Computed values

When barium zinc oxide (Ba<sub>2</sub>ZnO<sub>3</sub>) (space group Immm) (+1% uniaxial strain along [100]) is calculated with DFT-PBEsol, the reciprocal of the direction-averaged inverse hole effective mass is 1.439 m₀, the total energy per atom referenced to zero strain is 0.402 meV atom⁻¹ and the uniaxial tensile stress (negative in compression) is 0.895 GPa.

When Sn2TeSe6 (space group P-31m) is calculated with GW (G0W0 from HSE06), the calculated minimum direct band gap is 1.744 eV.

We ran DFT-HSE06 on Tl<sub>4</sub>AsP<sub>3</sub>S<sub>8</sub>Se<sub>8</sub> (space group C2) (on the lattice of In4AsP3S8Se8) and found that its calculated band gap E<sub>g</sub> is 1.7 eV.

When Ba3As2N (space group P-62m) is calculated with DFT-r2SCAN, the atomic volume is 31 Å³/atom.

We ran DFT-HSE06 on Sc4CPb2 (space group I4/mmm) and found that its formation energy per atom is -0.8 eV/atom.

When β-aluminum titanate is calculated with DFT-r2SCAN, the atomic volume is 10 Å³/atom.

We ran MGGAC on SnGeSi<sub>7</sub>C<sub>3</sub> (space group Cm) (-3% biaxial strain in the (001) plane) and found that its near-Fermi-level density of states (DOS, window half-width ≈ 0.4 eV) is 0.139 states/eV per atom.

When K<sub>2</sub>Fr<sub>4</sub>ICl<sub>5</sub> (space group P-3m1) (at 4 GPa) is calculated with DFT-PBEsol, the reciprocal of the direction-averaged inverse hole effective mass is 1.222 m₀.

When the La-Fe-Sn compound LaFeSn<sub>2</sub> (space group Cmcm) is calculated with DFT-r2SCAN, the formation energy per atom is -0.4 eV/atom.

When the Au-Ag-Zn compound Au<sub>3</sub>Ag<sub>2</sub>Zn (space group Cmmm) (-1.5% uniaxial strain along [100], other dimensions held) is calculated with DFT-PBEsol, the near-Fermi-level density of states (DOS, window half-width ≈ 0.4 eV) is 0.273 states/eV per atom, the total energy per atom referenced to zero strain is 2.017 meV atom⁻¹ and the uniaxial tensile stress (negative in compression) is -2.611 GPa.

We ran PET-MAD-S 1.6 (machine-learned potential) on AlNb<sub>2</sub>C MAX phase (space group P6<sub>3</sub>/mmc) (+2.4% uniaxial strain along [11-20]) and found that its atomic volume is 15 Å³/atom.

We ran MACE-MPA-0 (machine-learned potential) on cesium potassium vanadium bromide (Cs<sub>2</sub>KVBr<sub>6</sub>) (space group Fm-3m) (remark: without LO-TO splitting) and found that its ω<sub>max</sub>(Γ) is 235 cm-1.

When AlInS<sub>2</sub>Se (space group Cmc2<sub>1</sub>) (+3% biaxial strain in the (010) plane, other dimensions held) is calculated with r2SCAN+D3(BJ), the calculated band gap E<sub>g</sub> is 1.8 eV.

When lithium mercury aluminum selenide (LiHg<sub>2</sub>AlSe<sub>4</sub>) (space group I-4) is calculated with DFT-r2SCAN, the K<sub>0</sub> is 44 GPa.

When Ag2GeS3 (space group Cmc21) (-2.4% uniaxial strain along [010]) is calculated with DFT-PBEsol, the total energy per atom referenced to zero strain is 1.999 meV atom⁻¹ and the uniaxial tensile stress (negative in compression) is -1.166 GPa.

We ran RPA@r2SCAN on the Pt-Ti compound PtTi (space group P4/mmm) (remark: doubtful: it includes the strain energy of another functional's geometry) and found that its formation energy per atom is -0.9 eV/atom.

We ran DFT-PBEsol on lithium tungsten fluoride (Li<sub>2</sub>WF<sub>6</sub>) (space group P-31m) (P-31m order with 33% unlike pairs) and found that its formation energy per atom is -2.1 eV/atom.

When lead metatantalate (PbTa<sub>2</sub>O<sub>6</sub>) (space group P4/mmm) is calculated with DFT-HSE06, the atomic volume is 14 Å³/atom.

We ran DFT-HSE06 on Ca4Cu8SiGeAs6 (space group I-42m) and found that its formation energy per atom is -0.6 eV/atom.

We ran PET-OMat-S (machine-learned potential) on MnZn<sub>4</sub>Se<sub>4</sub>Te (space group I-4) and found that its K<sub>0</sub> is 51 GPa.

We ran PET-OMat-S (machine-learned potential) on nickel tungsten arsenide (NiWAs<sub>2</sub>) (space group P6<sub>3</sub>/mmc) (remark: without LO-TO splitting) and found that its ω<sub>max</sub>(Γ) is 254 cm-1.

We ran AM05 on ZrFeNi6 (space group P4/mmm) and found that its magnetic moment per atom is 0.6 Bohr magnetons per atom.

We ran DFT-r2SCAN on the Sc-Pd-Ag compound Sc<sub>4</sub>PdAg<sub>3</sub> (space group P4/mmm) and found that its formation energy per atom is -0.4 eV/atom.

When the Pd-Cd-Ag compound Pd<sub>4</sub>Cd<sub>3</sub>Ag<sub>2</sub> (space group Immm) is calculated with v2-sregTM, the near-Fermi-level density of states (DOS, window half-width ≈ 0.2 eV) is 0.322 states/eV per atom.

We ran HSEsol on the Ir-Ni compound IrNi<sub>5</sub> (space group P-62m) and found that its near-Fermi-level density of states (DOS, window half-width ≈ 0.2 eV) is 0.389 states/eV per atom, its spin polarization near the Fermi level is -42.05 % and its largest on-site spin moment is 0.946 μB.

We ran PET-MAD-S 1.6+D3(BJ) (machine-learned potential) on potassium calcium chloride (K<sub>2</sub>CaCl<sub>4</sub>) (space group I4/mmm) and found that its atomic volume is 31 Å³/atom.

We ran DFT-HSE06 on barium hafnium selenide (Ba<sub>2</sub>HfSe<sub>4</sub>) (space group P2<sub>1</sub>/m) and found that its formation energy per atom is -1.9 eV/atom.

We ran r2SCAN+SOC on lead iron tantalate (Pb<sub>2</sub>FeTaO<sub>6</sub>) (space group P4/mmm) (remark: not the ground state) and found that its magnetic moment per atom is 0.5 Bohr magnetons per atom.

We ran MVS on the Pd-Ga compound PdGa (space group Pm-3m) and found that its near-Fermi-level density of states (DOS, window half-width ≈ 0.2 eV) is 0.360 states/eV per atom and its mean magnitude of the group velocity on the Fermi surface is 8.813 10⁵ m/s.

When TeAsCl (space group P3m1) is calculated with MACE-MPA-0+D3(BJ) (machine-learned potential), the atomic volume is 28 Å³/atom.

We ran DFT-r2SCAN on the Zr-Fe-Ga-Sn compound Zr<sub>6</sub>FeGaSn (space group P-6) and found that its near-Fermi-level density of states (DOS, window half-width ≈ 0.2 eV) is 1.063 states/eV per atom.

We ran HSE06+D3 on C<sub>8</sub>H<sub>4</sub>P<sub>2</sub> (space group P2<sub>1</sub>/c) and found that its calculated band gap E<sub>g</sub> is 2.8 eV.